Simulation summary

| Formula | Case | Method | Remark | Binding energy (positive if bound) relative to 2 separate atoms of interstitial F 6.0 Å into the amorphous SiO2 (Fermi level at the VBM of orthorhombic HfO2) [eV] | Binding energy (positive if bound) relative to 2 separate atoms of interstitial F 6.0 Å into the amorphous SiO2 (Fermi level at mid-gap of orthorhombic HfO2) [eV] | Binding energy (positive if bound) relative to 2 separate atoms of interstitial F 6.0 Å into the amorphous SiO2 (Fermi level at the CBM of orthorhombic HfO2) [eV] |
|---|---|---|---|---|---|---|
| O vacancy with 2 F atoms added near the interface between orthorhombic HfO2(100) and amorphous SiO2 | 0.3 Å into the orthorhombic HfO2 from interface 1 | HSE06 hybrid DFT | one site in one model; not checked against measurements | 7.89 | 4.97 | -1.44 |